First-principles data

DFT-PBE predicts that Zn4SeTe3 (P3m1) has an electron effective mass m* of 0.09 m0.